Calculated properties

## near-interface Ge dangling bond with three Ge back-bonds at GeO$_{2}$/Ge(001), 0.9 Å into the Ge from interface 1, total charge 0, reaction: Ge• + HCl → Ge-Cl + H
r2SCAN results
remark: one path at one site in one model; an end point may not be fully relaxed; may include a change elsewhere in the stack; not checked against measurements
forward barrier height: 1.48 eV
reverse barrier: 0.25 eV
reaction energy ΔE$_{r}$ (E$_{FS}$ − E$_{IS}$): 1.23 eV